Computed values

Ba₃Tb₂O₅Cl₂ in I4/mmm | r2SCAN (remark: 4f levels left out) | ∂E_g/∂p: -19.2 meV/GPa | theoretical ∂E_g/∂(ln V): 1.35 eV | theoretical derivative of the smallest direct gap with respect to ln V: 1.29 eV | K: 70.5 GPa
IrAu₃Zn₆ in P2₁/m | r2SCAN | plasma frequency: 5.28 eV | √⟨v_F²⟩: 8.01 ×10⁵ m/s | ρ_0 × λ: 15.0 ×10⁻¹⁶ Ω m² | min. plasma freq.: 4.22 eV | largest principal plasma frequency: 5.78 eV | ρ_0λ along the best axis: 13.1 ×10⁻¹⁶ Ω m²